With transition-state theory on rev-vdW-DF2//r2SCAN+rVV10, we obtain for the reaction Co(C5H5)* + H2 → CoH(C5H5)* + H* (with that H on an atom that held the fragment) on amorphous HfO2 with 6.7 OH per nm², carrying the product of O-H* + CoCp2 → O-Co(C5H5)* + CpH (1.19 nm² cell, gas at 10 Pa) (remark: not checked against measurements; one patch of a glass that a learned potential made; the precursor's own reaction is doubtful; the product can fall back, so it assumes a further step that takes 1 s; the reference surface relaxed to a lower form; with estimated vibrations) a common logarithm of the net per-site reaction rate in s⁻¹ at 150 °C, competition from other reactions ignored of -16.3, a common logarithm of the net per-site reaction rate in s⁻¹ at 250 °C, competition from other reactions ignored of -15.4, a common logarithm of the net per-site reaction rate in s⁻¹ at 350 °C, competition from other reactions ignored of -14.8 and a common logarithm of the net per-site reaction rate in s⁻¹ at 450 °C, competition from other reactions ignored of -14.4.